Computed values

compound  symmetry  case  functional  CBM depth below vacuum [eV]
RbLiRhF6  P312  (11-20) facet, 7.9 Å film  r²SCAN+rVV10  6.95
Tl2HfSe3  P21/m  (010) surface, 4.0 Å film  EV93  2.94
AgCd2AlO4  I-42m  (100) surface, 10.1 Å film  DFT-HSE06  5.84
In2AsBi  I-42d  (110) facet, 6.9 Å film  PBEsol+D3  4.37